Computed values

[r2SCAN] amorphous InGaZnO4 of low density (4.75 g/cm³), 24 Ga atoms, defect-free, quenched sample 1 (remark: such values missed their lab check; a learned potential made the glass): mean size of the quadrupole coupling C_Q of ⁷¹Ga (over all) = 17.3 MHz, mean size of the quadrupole coupling C_Q of ⁷¹Ga (over the 22 bonded to 4 O) = 17.8 MHz